r²SCAN run on Rb₂SI₄ (I4/mmm, no. 139) finished: heat of formation = -1.03 eV per atom
MACE-MPA-0 (machine-learned potential) run on MnOs₆Al₅ (Cmmm, no. 65) finished: heat of formation = -0.36 eV per atom
GGA-PBEsol run on MgGaF₅ (C2/c, no. 15) finished: heat of formation = -2.98 eV per atom
r²SCAN run on ordered In₀.₅Al₁.₅NP (P3m1, no. 156) finished: heat of formation = -0.55 eV per atom
GGA-PBEsol run on Ba₂AgAl (R3m, no. 160) finished: heat of formation = -0.19 eV per atom
r²SCAN run on PbCd₆S₇ (R3m, no. 160) finished: heat of formation = -0.74 eV per atom
DFT-LDA run on Cu₃VSe₂Te₂ (R3m, no. 160) (remark: doubtful: it includes the strain energy of another functional's geometry) finished: heat of formation = -0.15 eV per atom
HSE run on TlPS₃ (Immm, no. 71) finished: heat of formation = -0.38 eV per atom
PET-OMAD-S (machine-learned potential) run on In₆PSb₅ (Pmm2, no. 25) finished: heat of formation = -0.08 eV per atom
PET-MAD-S 1.6 (machine-learned potential) run on Hf₂RuPdAs₂ (I4̄2d, no. 122) finished: heat of formation = -0.81 eV per atom
HSE06+D3(BJ) run on HfSnS3Se (Cm) (remark: doubtful: it includes the strain energy of another functional's geometry) finished: heat of formation = -1.09 eV per atom
r2SCAN+D3(BJ) run on CuSnSb (I4mm, no. 107) finished: heat of formation = 0.24 eV per atom
GGA-PBEsol run on ordered SnAs₀.₂₅P₀.₇₅ (Pm3̄m, no. 221) finished: heat of formation = -0.07 eV per atom
rMS-RPBEl run on Fe₅Pb₂Ge (I4/mmm, no. 139) (remark: doubtful: it includes the strain energy of another functional's geometry) finished: heat of formation = 0.47 eV per atom
GGA-PBEsol run on Mn₃Co₄Pd (P4̄m2, no. 115) (remark: doubtful) finished: heat of formation = 0.03 eV per atom
r²SCAN run on Zr5Si4 (R-3m) finished: heat of formation = -0.63 eV per atom; vs experiment: Zr5Si4 (P41212): formation enthalpy = -195.3 kcal/mol, or -0.941 eV/atom (298 K)
r²SCAN run on ordered Ba₀.₅Sr₀.₅Ge₂O₃ (Amm2, no. 38) finished: heat of formation = -2.02 eV per atom
SCAN+rVV10 run on Pt₃AuZn₄ (P4/mmm, no. 123) (remark: doubtful: it includes the strain energy of another functional's geometry) finished: heat of formation = -0.53 eV per atom
DFT-LDA run on V₃TeSe (Cmcm, no. 63) (remark: doubtful: it includes the strain energy of another functional's geometry) finished: heat of formation = -0.36 eV per atom
PET-MAD-S 1.6 (machine-learned potential) run on AuAg (P4/nmm, no. 129) finished: heat of formation = 0.00 eV per atom; vs experiment: Ag0.5Au0.5 (alloy, Fm-3m): formation enthalpy = -0.95 kcal/mol, or -0.0412 eV/atom (solid solution)
r²SCAN run on Ti9In2GaN3 (P-3m1) finished: heat of formation = -1.01 eV per atom
rev-vdW-DF2 run on Sc₃SbSe₂Te₄ (Pm, no. 6) finished: heat of formation = -1.08 eV per atom
SevenNet-0 (machine-learned potential) run on ordered Sr₀.₅Ca₁.₅IrAgN (Fmmm, no. 69) finished: heat of formation = -0.48 eV per atom
TM run on TeSeO₄ (C2, no. 5) (remark: doubtful: it includes the strain energy of another functional's geometry) finished: heat of formation = -0.88 eV per atom
r²SCAN run on hexagonal ZnS, wurtzite input cell finished: heat of formation = -0.98 eV per atom; vs experiment: ZnS (sphalerite, F-43m): formation enthalpy = -205.18 kJ/mol (298 K)
r²SCAN run on CrCoNi6 (I4/mmm) (remark: doubtful: it includes the strain energy of another functional's geometry) finished: heat of formation = 0.04 eV per atom
GGA-PBEsol run on ScHf2In3 (Cmmm) finished: heat of formation = -0.30 eV per atom
DFT-LDA run on CsCN (Pmmn) finished: heat of formation = -0.20 eV per atom; vs experiment: CsCN (Pm-3m): formation enthalpy = -27 kcal/mol (298 K)
DFT-LDA run on Zr₂NbSb (P4/mmm, no. 123) (remark: doubtful: it includes the strain energy of another functional's geometry) finished: heat of formation = -0.41 eV per atom
GGA-PBEsol run on CuTiNS (R3̄m, no. 166) finished: heat of formation = -0.96 eV per atom
HSE run on Sc₅Hf₃As₈ (R3̄m, no. 166) finished: heat of formation = -1.45 eV per atom
GGA-PBEsol run on NaAlSe₂ (I4/mcm, no. 140) finished: heat of formation = -1.01 eV per atom